1. monoclinic Ti2LaKO6 (#8), neutral vacant O site (VO) (site 1 of 4), supercell of 30 atoms: PBE (remark: doubtful: the moment doesn't fit the electron count, so bands are partly filled on this k-mesh) total magnetization of the cell 1.501 Bohr magnetons, largest on-site spin moment 0.343 Bohr magnetons